Calculations on the S–Be complex ($\mathrm{S_{N}}$–$\mathrm{Be_{Al}}$) in AlN (charge +1, spin 1/2, about Cs symmetry, nucleus: N with 3 Al at 1.90 Å, with the most spin) with HSE06 yield an isotropic part of the nitrogen-14 hyperfine tensor of 22.3 MHz, a ¹⁴N dipolar HFCC A$_{dip}$ (A∥ = A$_{iso}$ + 2A_dip) of 34.9 MHz, a ¹⁴N quadrupole coupling constant e²qQ/h of 5.67 MHz, an asymmetry parameter of the electric-field-gradient (EFG) tensor of 0.04, a Voronoi spin population of the atom of 0.752 electrons and a local s-channel spin population (PAW-sphere projection) of 0.018 electrons. With r2SCAN on HSE06 geometries, we obtain for a Ru-on-Ga substitution in GaN (charge -1, spin 2, about Cs symmetry, nucleus: N with 3 Ga at 1.89 to 1.91 Å and 1 Ru at 2.16 Å, 2.16 Å from the atom with the most spin) (remark: the ground state is unsure; in a test radical the isotropic part was over 25% off the all-electron value) an isotropic part of the nitrogen-14 hyperfine tensor of 6.95 MHz and a ¹⁴N dipolar HFCC A$_{dip}$ (A∥ = A$_{iso}$ + 2A_dip) of 0.93 MHz.